According to DFT-PBE, a slab cut parallel to the (10-10) plane of SnCu (about 11 Å thick) has a work function φ of 4.00 eV.
According to WC, NiAgAl2(11-20) [R-3m, No. 166] (8.4 Å film) has a work function φ of 4.12 eV.